{"formula": "anti-ThCr2Si2-type Ce2BiO2", "sg": "I4/mmm", "case": "(101) surface, 3.9 Å film", "xc": "DFT-PBE", "magnetic moment per atom [μB per atom]": 0.25}
{"formula": "TiCo2Al", "sg": "No. 123", "xc": "DFT-PBEsol", "calculated band gap Eg [eV]": 0.00}
{"formula": "SiO2", "sg": "No. 5", "case": "neutral Si vacancy defect (site 1 of 3), supercell of 24 atoms", "expt.": "undoped SiO2 (phase not stated): band gap 9.0 eV (indirect)", "xc": "PBE0@PBE", "calculated largest energy gap near the Fermi level [eV]": 3.445, "calculated HOMO-LUMO gap [eV]": 2.893, "net spin magnetisation per cell [μ_B]": 4, "highest spin moment of any atom [μ_B]": 0.599}
{"formula": "Cu3Ir", "sg": "No. 221", "xc": "DFT-PBEsol", "cell volume per atom [A^3/atom]": 12.1}